formula, symmetry, system, method, volume per atom [Å³/atom]
In3P2As, Imm2, -, DFT (PBE), 27.7
Pb6SSe3Te2, Pm, +3% uniaxial deformation along [001], DFT (PBEsol), 29.8